Relaxed structures from a DFT study of these cases:
- an O vacancy with added 2 H near the interface of amorphous HfO2 on amorphous Al2O3
- an O vacancy near the interface of amorphous HfO2 on amorphous Al2O3

They can include metastable forms and reference structures, such as a clean host or a free molecule. Learned potentials proposed many of the starting structures, and made any amorphous part.

A periodic cell (Al52H2Hf40O157, charge +4), relaxed in r2SCAN:
251
Lattice="11 0 0 0 11 0 0 0 23.3476" pbc="T T T"
O 0.749 4.521 0.145
Al 3.306 7.18 0.064
Hf 0.058 6.563 0.235
Hf 1.209 9.505 0.341
Hf 4.687 2.269 0.44
O 9.667 3.102 0.511
O 2.443 0.164 0.582
O 3.752 5.467 0.567
O 7.112 7.286 0.592
Hf 8.177 1.856 0.813
Hf 4.512 10.006 1.044
O 10.074 8.244 1.145
Hf 8.086 8.944 1.088
O 1.753 7.631 1.214
O 4.415 7.836 1.39
O 8.596 10.992 1.483
O 7.49 5.01 1.568
O 0.962 1.92 1.673
Hf 5.396 5.798 1.803
O 6.33 9.821 1.817
O 4.437 1.119 2.028
O 5.075 3.739 1.953
O 10.204 5.653 2.022
Hf 0.056 3.748 2.103
O 0.894 9.901 2.358
O 7.119 1.787 2.68
Hf 2.32 0.696 2.755
O 3.47 9.917 2.805
O 1.696 4.366 2.938
Hf 2.956 7.967 3.139
Hf 10.724 8.33 3.114
O 8.477 9.044 3.169
Hf 8.476 5.295 3.302
Hf 7.413 10.885 3.338
O 3.997 6.26 3.395
O 9.543 3.494 3.517
O 6.629 6.49 3.475
Hf 5.285 2.592 3.645
O 1.227 7.157 3.687
O 3.479 1.778 4.144
O 9.468 6.993 4.171
O 7.067 3.998 4.317
O 1.232 0.869 4.439
O 8.949 0.554 4.528
Hf 2.586 5.076 4.482
O 4.484 4.167 4.59
Hf 7.498 7.958 4.718
O 6.358 9.759 4.71
Hf 8.377 2.522 4.998
O 10.812 9.15 4.963
O 6.434 1.597 5.217
O 3.215 8.277 5.176
Hf 5.769 5.556 5.43
Hf 10.752 0.099 5.461
O 1.849 3.505 5.538
O 7.814 6.039 5.656
O 1.359 6.039 5.947
O 5.779 7.568 5.857
Hf 4.695 9.31 5.996
Hf 2.614 1.648 6.053
O 10.076 5.107 6.122
Hf 10.518 7.218 6.064
O 4.167 0.272 6.203
O 10.312 2.095 6.178
O 8.609 8.62 6.233
O 3.898 5.614 6.606
O 1.447 0.039 6.826
O 4.265 2.795 6.946
O 8.134 3.162 6.881
Hf 0.644 4.169 7.001
Hf 5.649 1.336 7.208
O 6.331 5.034 7.342
Hf 2.604 7.023 7.335
O 0.875 8.236 7.313
Hf 8.412 5.116 7.403
O 9.929 10.662 7.414
Hf 7.959 9.843 7.609
O 7.696 0.835 7.686
O 5.909 10.066 7.689
O 3.644 8.762 7.797
O 1.64 2.476 7.88
O 9.572 6.908 7.87
Hf 9.444 1.793 8.037
Hf 4.68 4.37 8.274
O 10.061 3.849 8.413
O 1.347 5.555 8.386
Hf 0.744 10.013 8.352
O 4.152 0.902 8.92
O 5.955 2.727 8.89
O 3.558 6.346 9.165
O 0.021 0.808 9.397
O 8.56 9.244 9.382
Hf 4.32 9.86 9.379
O 8.334 5.545 9.583
Hf 2.166 1.733 9.697
O 3.275 3.678 9.675
O 2.208 10.523 9.716
Hf 9.661 7.405 9.816
O 8.929 2.175 9.985
O 5.835 8.438 10.021
O 0.356 8.529 9.973
O 5.569 5.147 10.07
Hf 2.091 5.197 10.212
Hf 5.419 1.789 10.548
O 0.895 3.58 10.474
Hf 9.686 3.991 10.459
O 5.83 10.877 10.575
Hf 4.697 6.948 10.812
Al 7.092 5.385 10.854
O 10.699 5.946 10.901
O 3.447 8.674 10.912
Hf 7.337 9.558 11.054
Hf 10.157 0.898 11.302
O 3.625 1.699 11.325
O 8.561 7.813 11.465
Hf 1.525 9.064 11.591
O 8.252 0.242 11.725
O 1.235 1.413 11.693
O 8.107 4.333 11.814
H 7.265 3.103 11.94
O 3.115 6.053 11.856
O 6.365 6.552 11.983
O 10.175 2.799 12.108
O 10.888 10.14 12.129
O 6.663 2.312 12.202
Al 0.905 3.165 12.248
Al 10.793 6.238 12.695
Al 2.736 1.282 12.809
O 1.082 7.49 12.814
O 0.751 4.801 13.018
Al 7.615 7.322 12.997
O 7.001 9.069 12.981
Al 8.001 1.36 13.243
O 2.099 10.443 13.177
H 6.327 3.838 13.33
O 2.235 2.931 13.42
O 9.113 6.188 13.438
O 9.74 0.792 13.639
Al 2.751 6.601 13.588
O 4.183 0.671 13.729
O 6.571 4.575 13.917
O 3.537 8.217 13.901
Al 0.228 10.725 13.891
Al 8.361 4.576 14.003
O 8.543 2.835 14.204
Al 3.517 10.002 14.257
O 6.897 0.53 14.382
O 4.368 5.938 14.418
Al 6.852 9.747 14.599
Al 1.496 4.094 14.69
O 6.796 7.291 14.72
O 0.802 1.208 14.863
Al 5.346 1.242 14.894
Al 10.133 2.156 14.865
Al 4.915 7.592 14.977
O 1.944 5.843 15.054
O 10.749 3.866 15.24
Al 5.317 4.696 15.172
O 5.174 9.551 15.184
O 10.759 9.663 15.206
O 5.12 2.938 15.377
O 8.172 9.241 15.641
O 8.368 5.225 15.781
O 2.932 10.711 15.777
O 2.282 3.167 16.024
Al 8.162 7.376 15.956
Al 2.094 1.302 16.076
O 9.936 7.109 16.169
O 9.581 1.258 16.288
Al 10.174 5.194 16.415
Al 9.289 10.455 16.372
Al 0.025 8.479 16.501
O 5.186 0.849 16.676
O 4.398 7.5 16.657
Al 2.159 6.237 16.811
O 5.821 4.911 16.908
Al 4.288 10.277 16.964
Al 5.45 2.549 17.143
O 1.602 7.928 17.142
Al 7.622 4.66 17.341
O 0.64 5.504 17.345
O 7.194 2.849 17.364
O 7.352 7.227 17.53
O 7.983 0.024 17.627
Al 8.501 1.7 17.583
O 10.318 9.723 17.631
O 2.52 1.517 17.759
Al 2.512 3.375 17.797
O 3.175 5.199 17.842
O 9.502 4.344 17.884
Al 5.634 7.742 17.859
O 5.585 9.508 18.01
O 2.991 10.069 18.227
O 4.376 3.176 18.426
Al 4.87 5.051 18.479
Al 2.118 8.653 18.691
Al 6.994 10.222 18.798
O 1.14 3.559 18.939
Al 0.128 5.079 19.053
O 7.592 5.138 19.078
O 9.12 2.075 19.153
O 5.311 6.656 19.191
Al 10.684 10.388 19.243
Al 2.666 0.504 19.299
Al 8.021 6.944 19.306
O 9.757 6.819 19.487
O 0.842 0.647 19.554
Al 8.796 3.855 19.597
O 7.699 8.819 19.567
O 0.665 8.99 19.653
O 1.139 6.266 19.96
O 3.054 7.941 19.971
O 6.701 0.465 20.088
Al 0.975 2.328 20.202
O 2.731 2.017 20.293
O 5.326 4.473 20.265
Al 3.956 3.234 20.427
O 9.429 10.793 20.386
O 10.256 4.244 20.533
Al 0.011 7.559 20.452
Al 8.265 1.312 20.558
O 3.769 10.665 20.571
Al 2.687 6.336 20.819
O 7.83 3.074 20.89
Al 5.704 6.111 21.011
O 7.287 6.945 21.051
O 2.973 4.555 21.154
Al 3.981 8.904 21.172
Al 5.288 0.309 21.273
Al 7.263 8.685 21.279
O 5.061 2.26 21.44
O 5.682 9.383 21.505
Al 6.372 3.504 21.674
O 4.32 6.992 21.752
O 0.467 2.43 21.913
Al 9.565 10.646 22.136
O 0.078 8.101 22.159
O 8.498 1.03 22.324
Al 10.374 3.888 22.341
O 6.342 5.106 22.453
O 1.94 6.373 22.463
O 8.416 9.325 22.453
O 9.451 5.561 22.715
O 3.136 8.986 22.819
Al 2.508 4.573 22.93
O 0.115 10.972 22.873
O 5.171 0.373 23.053
O 2.822 2.802 23.248
Al 1.343 1.55 23.279
O 6.618 2.72 23.321
Al 7.776 5.763 23.29

A periodic cell (Al52H2Hf40O157, charge +4), relaxed in r2SCAN:
251
Lattice="11 0 0 0 11 0 0 0 23.3476" pbc="T T T"
Al 3.316 7.15 0.034
O 0.762 4.501 0.147
Hf 0.067 6.54 0.221
Hf 4.698 2.281 0.429
Hf 1.199 9.476 0.352
O 9.677 3.076 0.518
O 3.774 5.444 0.543
O 2.432 0.146 0.57
O 7.113 7.255 0.625
Hf 8.183 1.826 0.814
Hf 4.527 9.992 0.989
O 10.092 8.231 1.147
Hf 8.097 8.928 1.099
O 1.754 7.578 1.19
O 4.425 7.819 1.355
O 8.6 10.964 1.489
O 7.5 4.98 1.582
O 0.978 1.913 1.676
Hf 5.406 5.827 1.814
O 6.329 9.808 1.807
O 4.44 1.145 2.015
O 5.094 3.756 1.96
O 10.223 5.67 2.038
Hf 0.064 3.743 2.115
O 0.943 9.785 2.393
Hf 2.342 0.688 2.74
O 7.104 1.761 2.654
O 3.496 9.931 2.715
O 1.679 4.365 2.974
Hf 2.946 7.993 3.072
Hf 10.724 8.196 3.127
O 8.457 8.995 3.175
Hf 8.443 5.255 3.328
O 3.973 6.264 3.361
Hf 7.383 10.859 3.357
O 9.537 3.473 3.521
O 6.62 6.458 3.497
Hf 5.293 2.604 3.632
O 1.269 7.049 3.697
O 3.469 1.811 4.118
O 9.445 6.936 4.211
O 7.049 3.959 4.334
O 1.235 0.841 4.419
O 8.959 0.512 4.485
Hf 2.53 5.181 4.507
O 4.45 4.213 4.587
Hf 7.486 7.918 4.732
O 6.39 9.723 4.774
Hf 8.384 2.474 4.994
O 3.213 8.413 5.012
O 10.82 9.076 4.956
O 6.434 1.535 5.135
Hf 10.752 0.044 5.436
O 1.851 3.529 5.507
Hf 5.723 5.536 5.574
O 7.766 5.998 5.716
O 5.751 7.537 5.866
Hf 2.58 1.626 6.023
Hf 4.638 9.252 6.02
O 4.123 0.221 6.052
O 10.283 2.04 6.145
O 10.084 5.125 6.14
O 1.379 6.082 6.068
Hf 10.51 7.208 6.137
O 8.612 8.546 6.26
O 3.883 5.638 6.697
O 1.403 0.025 6.805
O 4.288 2.8 6.802
O 8.139 3.169 6.86
Hf 0.675 4.173 6.989
Hf 5.634 1.218 7.111
Hf 8.405 5.095 7.434
O 0.88 8.207 7.374
O 9.897 10.613 7.403
O 7.71 0.812 7.476
O 6.323 5.016 7.488
Hf 7.911 9.824 7.568
Hf 2.568 6.961 7.664
O 5.861 10.118 7.676
O 1.629 2.465 7.807
O 9.549 6.862 7.944
O 3.687 8.709 7.859
Hf 9.418 1.767 8.006
Hf 0.687 9.986 8.344
O 10.085 3.827 8.386
Hf 4.711 4.169 8.351
O 1.501 5.354 8.431
O 3.868 0.845 8.638
O 5.87 2.439 8.738
O 0.004 0.856 9.349
O 4.048 6.033 9.306
O 8.383 9.27 9.378
Hf 4.292 9.978 9.408
Hf 2.185 1.715 9.615
O 8.22 5.445 9.634
O 3.243 3.562 9.679
O 2.14 10.394 9.756
O 8.854 2.208 9.933
O 2.09 7.351 9.942
Hf 9.502 7.452 9.878
O 10.995 8.75 9.948
O 5.806 8.524 10.018
Hf 2.194 5.264 10.316
O 5.859 0.065 10.412
Hf 9.739 4.002 10.378
O 5.704 4.137 10.447
O 0.869 3.712 10.498
Hf 5.508 2.056 10.726
Al 7.025 5.106 10.916
O 10.524 5.992 10.938
Hf 4.593 7.162 10.897
Hf 7.225 9.666 11.065
O 3.673 1.549 11.227
O 3.639 8.946 11.204
Hf 10.172 0.865 11.274
Hf 1.527 8.947 11.395
O 8.464 7.924 11.541
O 1.236 1.442 11.612
O 8.221 0.328 11.75
H 8.154 4.241 11.743
O 6.325 6.455 11.828
O 10.135 2.809 12.032
O 3.243 6.017 11.99
O 10.938 10.137 12.087
Al 0.889 3.165 12.217
O 6.387 2.214 12.637
Al 2.723 1.205 12.717
Al 10.777 6.224 12.7
O 1.091 7.45 12.802
O 0.745 4.785 13.027
Al 7.499 7.303 12.951
O 6.781 9.063 12.971
O 2.095 10.437 13.177
Al 8.085 1.381 13.267
H 6.535 3.76 13.302
O 2.243 2.889 13.366
O 9.067 6.091 13.386
O 4.209 0.628 13.63
O 9.824 0.815 13.606
Al 2.745 6.623 13.621
O 6.687 4.565 13.864
Al 0.3 10.697 13.852
O 3.531 8.207 13.976
Al 5.563 1.574 14.136
O 8.627 2.855 14.208
Al 8.447 4.591 14.212
Al 3.544 10.012 14.248
O 6.983 0.525 14.432
O 4.416 5.909 14.433
Al 6.808 9.772 14.612
Al 1.533 4.095 14.664
O 6.809 7.232 14.705
O 0.837 1.209 14.885
Al 10.209 2.136 14.89
Al 4.907 7.569 15.01
Al 5.389 4.662 15.123
O 1.974 5.838 15.063
O 10.769 9.666 15.183
O 5.206 2.868 15.314
O 10.78 3.883 15.277
O 5.178 9.495 15.267
O 8.173 9.224 15.595
O 3.015 10.77 15.767
O 8.422 5.237 15.872
Al 8.173 7.397 15.949
Al 2.171 1.33 16.035
O 2.358 3.191 15.991
O 9.959 7.117 16.154
O 9.581 1.24 16.275
Al 9.301 10.435 16.341
Al 10.25 5.233 16.462
Al 0.057 8.489 16.475
O 4.324 7.372 16.676
Al 2.281 6.283 16.801
O 5.848 4.905 16.873
Al 4.344 10.307 16.971
Al 5.488 2.45 17.098
O 1.625 7.948 17.126
O 5.239 0.782 17.151
O 7.235 2.862 17.331
Al 7.615 4.655 17.363
O 0.724 5.543 17.358
O 7.349 7.207 17.518
Al 8.485 1.658 17.565
O 10.336 9.714 17.612
O 7.999 10.979 17.608
O 2.494 1.546 17.745
Al 2.547 3.399 17.776
Al 5.602 7.664 17.843
O 3.192 5.192 17.875
O 9.595 4.394 17.953
O 5.55 9.392 18.029
O 2.988 10.076 18.205
O 4.405 3.18 18.39
Al 4.89 5.001 18.451
Al 2.124 8.66 18.681
Al 6.927 10.226 18.744
O 1.173 3.558 18.934
O 9.121 2.061 19.127
Al 0.166 5.076 19.051
O 7.643 5.131 19.086
O 5.325 6.594 19.184
Al 10.694 10.388 19.223
Al 2.69 0.512 19.259
Al 8.03 6.986 19.299
O 0.86 0.651 19.526
O 9.758 6.853 19.5
O 7.695 8.85 19.547
Al 8.847 3.833 19.611
O 0.681 8.998 19.655
O 3.077 7.932 19.941
O 1.146 6.272 19.963
O 6.717 0.443 20.086
Al 0.994 2.321 20.197
O 2.757 2.012 20.272
O 5.388 4.438 20.254
Al 4.002 3.217 20.386
O 9.464 10.795 20.394
Al 8.28 1.285 20.547
O 10.303 4.226 20.548
Al 0.026 7.569 20.454
O 3.775 10.661 20.546
Al 2.712 6.321 20.788
O 7.877 3.057 20.9
Al 5.726 6.091 21
O 7.282 6.965 21.025
O 3.017 4.542 21.121
Al 3.986 8.892 21.157
Al 5.301 0.313 21.255
Al 7.262 8.706 21.255
O 5.087 2.247 21.42
O 5.675 9.385 21.523
Al 6.405 3.49 21.662
O 4.333 6.977 21.729
O 0.482 2.4 21.909
Al 9.565 10.626 22.143
O 0.095 8.093 22.165
O 8.485 1.001 22.323
Al 10.386 3.859 22.352
O 6.378 5.097 22.436
O 1.953 6.341 22.434
O 8.418 9.3 22.452
O 9.456 5.535 22.721
O 3.127 8.963 22.799
Al 2.524 4.556 22.905
O 0.101 10.952 22.904
O 5.168 0.39 23.034
O 2.829 2.787 23.229
Al 1.347 1.53 23.282
O 6.631 2.72 23.319
Al 7.788 5.738 23.314

A periodic cell (Al52H2Hf40O157), relaxed in r2SCAN:
251
Lattice="11 0 0 0 11 0 0 0 23.3476" pbc="T T T"
Al 7.782 5.735 0.025
Al 3.306 7.187 0.037
O 0.762 4.529 0.157
Hf 0.048 6.564 0.271
Hf 1.194 9.517 0.346
Hf 4.713 2.308 0.434
O 2.422 0.179 0.532
O 9.678 3.086 0.518
O 3.764 5.483 0.536
O 7.1 7.263 0.646
Hf 8.177 1.836 0.808
Hf 4.514 10.019 0.996
Hf 8.062 8.955 1.124
O 1.746 7.623 1.177
O 10.041 8.224 1.168
O 4.422 7.859 1.339
O 8.602 10.973 1.457
O 7.482 4.987 1.629
O 0.992 1.952 1.673
O 6.306 9.843 1.833
O 5.071 3.776 1.922
Hf 5.369 5.848 1.862
O 4.397 1.157 1.992
O 10.186 5.636 2.032
Hf 0.054 3.767 2.168
O 0.874 9.872 2.351
O 7.022 1.756 2.542
O 3.431 9.953 2.681
Hf 2.341 0.741 2.758
O 1.647 4.426 3.019
Hf 2.896 8.015 3.092
Hf 10.662 8.348 3.165
O 8.434 9.037 3.194
O 3.905 6.3 3.319
Hf 8.433 5.246 3.391
Hf 7.352 10.92 3.404
O 6.594 6.462 3.535
Hf 5.285 2.643 3.624
O 9.535 3.453 3.553
O 1.181 7.187 3.71
O 3.473 1.85 4.111
O 9.434 6.96 4.197
O 8.997 0.561 4.416
O 1.257 0.862 4.439
O 7.074 3.931 4.364
O 4.497 4.249 4.557
Hf 2.589 5.157 4.583
Hf 7.501 7.941 4.786
O 6.394 9.73 4.787
O 6.444 1.485 5
O 3.23 8.473 4.996
O 10.768 9.155 4.988
Hf 8.391 2.459 5.103
Hf 10.755 0.119 5.481
O 1.876 3.508 5.527
Hf 5.713 5.548 5.592
O 7.769 5.992 5.718
O 5.78 7.557 5.894
O 4.172 0.211 6.003
Hf 2.645 1.628 6.079
O 10.04 5.025 6.07
O 1.328 6.042 6.053
Hf 10.526 7.163 6.101
Hf 4.651 9.243 6.065
O 10.245 2.038 6.227
O 8.633 8.501 6.322
O 3.819 5.795 6.495
O 1.439 0.027 6.81
O 4.362 2.776 6.853
O 8.064 3.174 6.939
Hf 0.634 4.115 6.995
O 7.74 0.798 7.124
Hf 5.662 1.175 7.072
O 0.913 8.202 7.333
Hf 8.403 5.08 7.437
O 9.939 10.553 7.386
O 6.281 5.033 7.499
Hf 7.955 9.836 7.647
Hf 2.564 6.938 7.657
O 5.879 10.143 7.718
O 1.655 2.469 7.794
O 9.714 6.71 7.916
O 3.691 8.694 7.871
Hf 9.296 1.664 8.137
Hf 0.679 9.968 8.324
O 10.08 3.779 8.408
O 1.495 5.334 8.413
Hf 4.841 3.999 8.472
O 3.787 0.776 8.576
O 5.941 2.271 8.797
O 8.098 8.645 9.196
O 0.032 0.937 9.318
O 4.108 5.918 9.268
Hf 4.273 9.982 9.437
Hf 2.203 1.688 9.583
O 3.236 3.529 9.647
O 8.216 5.432 9.624
Hf 9.518 7.357 9.837
O 2.105 10.353 9.775
O 10.968 8.727 9.905
O 8.648 2.319 9.955
O 2.231 7.318 9.961
O 5.73 8.512 10.04
Hf 2.239 5.217 10.279
Hf 9.749 3.966 10.388
O 5.864 10.98 10.412
O 0.883 3.708 10.514
O 5.782 4.03 10.469
Hf 5.72 1.939 10.811
Hf 4.501 7.184 10.834
Al 7.026 5.118 10.919
Hf 7.369 9.658 10.906
O 10.517 5.924 10.967
Hf 10.063 0.723 11.175
O 3.81 1.558 11.2
O 3.602 8.987 11.272
Hf 1.513 8.918 11.358
O 1.307 1.4 11.559
O 8.561 7.925 11.561
H 8.176 4.314 11.793
O 6.306 6.465 11.803
O 8.122 0.376 11.856
O 10.13 2.687 11.969
O 3.25 5.943 12.009
O 10.926 10.112 12.103
Al 0.878 3.078 12.191
Al 2.784 1.195 12.647
Al 10.777 6.178 12.706
O 6.423 2.257 12.76
O 1.1 7.399 12.795
Al 7.489 7.359 12.893
O 6.849 9.104 12.92
O 0.676 4.693 13.063
O 2.103 10.452 13.198
Al 8.117 1.384 13.34
O 2.253 2.852 13.351
H 6.535 3.725 13.352
O 9.082 6.096 13.424
O 4.257 0.61 13.599
Al 2.748 6.606 13.603
O 9.807 0.777 13.697
Al 0.31 10.711 13.841
O 6.674 4.546 13.914
O 3.523 8.193 13.995
Al 5.578 1.554 14.189
O 8.679 2.883 14.233
Al 8.433 4.612 14.212
Al 3.563 10.011 14.228
O 7 0.533 14.522
O 4.42 5.893 14.463
Al 1.529 4.071 14.643
Al 6.837 9.762 14.565
O 6.814 7.258 14.679
O 0.848 1.216 14.91
Al 10.235 2.133 14.923
O 1.968 5.823 15.05
Al 4.915 7.564 14.999
Al 5.376 4.64 15.156
O 5.202 9.487 15.243
O 10.801 9.671 15.192
O 10.815 3.858 15.347
O 5.202 2.835 15.38
O 8.191 9.229 15.594
O 3.08 10.814 15.751
O 8.427 5.242 15.884
Al 8.18 7.399 15.924
Al 2.199 1.348 16.027
O 2.394 3.205 15.978
O 9.964 7.119 16.163
O 9.613 1.254 16.318
Al 9.315 10.447 16.334
Al 10.261 5.222 16.474
Al 0.061 8.489 16.475
O 4.322 7.369 16.665
Al 2.28 6.277 16.787
O 5.856 4.913 16.892
Al 4.344 10.321 16.985
O 1.63 7.948 17.12
Al 5.501 2.422 17.154
O 5.297 0.75 17.272
O 7.246 2.872 17.367
Al 7.626 4.678 17.386
O 0.73 5.554 17.368
O 7.347 7.212 17.499
Al 8.505 1.669 17.586
O 10.343 9.718 17.615
O 8.017 10.99 17.616
O 2.497 1.559 17.735
Al 2.542 3.397 17.772
Al 5.6 7.653 17.826
O 3.196 5.191 17.869
O 9.605 4.405 17.966
O 5.527 9.372 18.024
O 2.961 10.086 18.187
O 4.41 3.185 18.408
Al 4.891 5.003 18.463
Al 2.118 8.671 18.674
Al 6.882 10.265 18.709
O 1.175 3.56 18.941
Al 0.174 5.067 19.048
O 9.149 2.072 19.144
O 7.629 5.156 19.1
Al 2.689 0.523 19.245
O 5.313 6.603 19.178
Al 10.691 10.391 19.23
Al 8.013 7.006 19.293
O 0.857 0.652 19.541
O 9.735 6.907 19.512
O 7.661 8.885 19.52
Al 8.841 3.864 19.612
O 0.681 9.002 19.662
O 3.066 7.943 19.937
O 1.129 6.281 19.969
O 6.708 0.459 20.081
Al 1.001 2.323 20.199
O 2.755 2.014 20.277
O 5.357 4.459 20.271
Al 3.978 3.233 20.403
O 9.455 10.787 20.397
Al 8.276 1.294 20.539
Al 0.012 7.58 20.471
O 3.782 10.67 20.531
O 10.289 4.253 20.562
Al 2.698 6.339 20.797
O 7.848 3.062 20.862
Al 5.727 6.113 21
O 7.263 7.007 21.005
O 2.988 4.558 21.127
Al 3.98 8.915 21.145
Al 7.253 8.741 21.233
Al 5.289 0.33 21.255
O 5.079 2.263 21.415
O 5.666 9.402 21.522
Al 6.398 3.512 21.65
O 4.326 6.993 21.72
O 0.49 2.43 21.911
O 0.07 8.109 22.179
Al 9.541 10.632 22.151
O 8.478 1.02 22.304
Al 10.39 3.889 22.372
O 6.406 5.12 22.419
O 1.942 6.373 22.436
O 8.388 9.315 22.458
O 9.442 5.556 22.739
O 3.119 8.989 22.78
Al 2.516 4.59 22.915
O 0.082 10.97 22.888
O 5.184 0.406 23.034
O 2.842 2.823 23.226
Al 1.36 1.573 23.286
O 6.642 2.743 23.286
